Calculated properties

Within AM05, orthorhombic ordered Hf0.6Zr0.4N [Immm] is found to have a density of states within about 0.4 eV of the Fermi level of 0.307 states/eV per atom.
Neutral interstitial H (H(i)) in rhombohedral ordered MgS0.5Se0.5 [R3m] (relative to the pure elements, supercell of 32 atoms) was studied in SevenNet-0 (machine-learned potential), where its defect formation energy equals 1.54 eV.